| crystal | space group | case | theory | result |
|---|---|---|---|---|
| Sn3Ge3Si4 | Cm | As substituting for Ge (next to 1 Ge, 1 Si and 2 Sn), 1 in 9 | SevenNet-l3i5 (machine-learned potential) | substitutional energy 0.24 eV |
| La2 O1 Se2 | Cmcm, No. 63 | - | PBEsol | calculated band gap 0.55 eV |